Simulation summary

Compound; Symmetry; System; Method; CBM depth below vacuum [eV]
ScCuSnSe2Te(110) slab; Cmcm, #63; 11.3 Å thick; r2SCAN; 4.33